Computed values

[r²SCAN] Rh5MgAl4 [P4/mmm, tetragonal]: ΔEf = -1.08 eV atom⁻¹
[PET-OMat-S (machine-learned potential)] Hf2Co2Pt [P4/mbm, tetragonal]: ΔEf = -0.62 eV atom⁻¹